DFT results

Within r²SCAN, Sr2Rh3IrGe4 [P-4m2] is found to have a D(E_F) of 0.25 per eV per atom. Within r²SCAN, Na₅Ho₄Si₄O₁₆F [I-4, #82] is found to have an in-plane (ab) electron effective mass of 0.50 mₑ and a conduction-band effective mass along c of 0.53 mₑ. Within r²SCAN, Ca5Ag2Si2 [Cmce] is found to have a real part of the relative permittivity at 633 nm of 1.6 and an imaginary part of the dielectric function at 633 nm of 12. LiBa₄CuO₄(CO₃)₂ [I-42m, #121] was studied in r2SCAN shifted to the HSE06 gap, where its photon energy hν at the 1 per micron onset of direct absorption equals 3.56 eV, its calculated E_onset − E_g equals 0.87 eV, its photon energy hν at the 10 per micron onset of direct absorption equals 3.60 eV, its optical absorption coefficient for vertical transitions at a wavelength of 589 nm equals 0.00 per μm and its theoretical maximum power conversion efficiency of a 0.5 μm thick solar cell from direct absorption equals 0.8 %. BaInF₅ [Pmc2₁, #26] was studied in r²SCAN, where its NN In–F separation equals 2.04 Å and its NN Ba–F separation equals 2.63 Å. K₃PrPm₂O₆ [C2/m, #12] was studied in r2SCAN shifted to the HSE06 gap (remark: 4f levels left out), where its photon energy hν at the 1 per micron onset of direct absorption equals 5.25 eV, its calculated E_onset − E_g equals 0.09 eV, its photon energy hν at the 10 per micron onset of direct absorption equals 5.48 eV, its optical absorption coefficient for vertical transitions at a wavelength of 589 nm equals 0.00 per μm and its theoretical maximum power conversion efficiency of a 0.5 μm thick solar cell from direct absorption equals 0.0 %. Within r2SCAN+rVV10, K₂Cd₂SeS₂ [C2/m, #12] is found to have a selenium electric field gradient (V_zz) of 30.8 ×10²¹ V/m², a Se quadrupolar asymmetry parameter η_Q of 0.28, a sulfur electric field gradient (V_zz) of 3.32 ×10²¹ V/m², a S quadrupolar asymmetry parameter η_Q of 0.46, a magnitude of the S quadrupole coupling constant of 5.57 MHz and a max. NQR freq. (S) of 2.88 MHz. Within r²SCAN, EuGe(BO3)2 [R-3] is found to have an oxygen electric field gradient (V_zz) of 8.63 ×10²¹ V/m², an O quadrupolar asymmetry parameter η_Q of 0.87, a magnitude of the O quadrupole coupling constant of 5.34 MHz and a max. NQR freq. (O) of 1.44 MHz. Within HSE06, W4PCl11 [P1] is found to have a calculated direct gap E_g^dir of 1.33 eV. Within r²SCAN, V₂FeRh₅ [Pbam, #55] is found to have a vanadium electric field gradient (V_zz) of -0.52 ×10²¹ V/m², a V quadrupolar asymmetry parameter η_Q of 0.30, a magnitude of the V quadrupole coupling constant of 0.649 MHz, a max. NQR freq. (V) of 0.138 MHz, an iron electric field gradient (V_zz) of 3.43 ×10²¹ V/m² and a Fe quadrupolar asymmetry parameter η_Q of 0.42. Within r2SCAN+rVV10, C2H4ONF [P-1] is found to have an electron effective mass at 12° from [1−1−1] of 1.0 mₑ, an electron effective mass at 21° from [110] of 1.6 mₑ and an electron effective mass at 15° from [01−1] of 2.9 mₑ. NpSe₂Cl₂ [C2/m, #12] was studied in r2SCAN+rVV10, where its valence-band density-of-states effective mass equals 6.3 mₑ, its valence-band effective DOS at room temperature equals 4e+20 cm^-3 and its separation of the two highest valence bands in the VBM spin channel equals 0.05 eV. CaMgAu₂Sb₂ [Pm, #6] was studied in r²SCAN, where its NN Mg–Au separation equals 2.72 Å, its NN Au–Sb separation equals 2.76 Å and its NN Ca–Au separation equals 2.90 Å. Within r²SCAN, AgAu₂Bi [P4/mmm, #123] is found to have an Ag 4d electron count per atom (filled states) of 9.9, an Ag 4d-band center vs. E_F (occupied states) of -4.75 eV, an Au 5d electron count per atom (filled states) of 9.7, an Au 5d-band center vs. E_F (occupied states) of -4.40 eV, a Bi 6s electron count per atom (filled states) of 1.9 and a Bi 6s-band center vs. E_F (occupied states) of -11.07 eV. Within r²SCAN, EuAu₂Al₂ [P4/nmm, #129] is found to have a volume scaling exponent of the magnetic moment of 0.01 and an inverse volume compressibility of 88.7 GPa. Zr₃Rh₄In [Pmma, #51] was studied in r²SCAN, where its Zr 4d electron count per atom (filled states) equals 2.8, its Zr 4d-band center vs. E_F (occupied states) equals -3.15 eV, its Rh 4d electron count per atom (filled states) equals 8.3, its Rh 4d-band center vs. E_F (occupied states) equals -3.08 eV, its In 5s electron count per atom (filled states) equals 1.1 and its In 5s-band center vs. E_F (occupied states) equals -6.83 eV.